Computed values

r2SCAN with HSE06 band edges run on double perovskite Ba2MgWO6 in Fm-3m, Li on Mg's site, in the growth that favours it most finished: formation energy for EF in the middle of the band gap = -0.54 eV
r2SCAN+rVV10 with HSE06 band edges run on Ba₃Si₂As₄ in C2/c, #15, Sn_As defect, site 8f at 0.25 0.2 0.29, in the growth that favours it most (remark: further charges may be stable) finished: formation energy for EF in the middle of the band gap = 1.48 eV
r2SCAN with HSE06 band edges run on MgCd2ZnO4 in Imma, Li on Zn's site, in the growth that favours it most (remark: further charges may be stable) finished: formation energy for EF in the middle of the band gap = 0.48 eV
r2SCAN with HSE06 band edges run on Mg₂HgZnS₄ in I-42m, #121, La_Hg defect, in the growth that favours it most (remark: further charges may be stable) finished: formation energy for EF in the middle of the band gap = 1.22 eV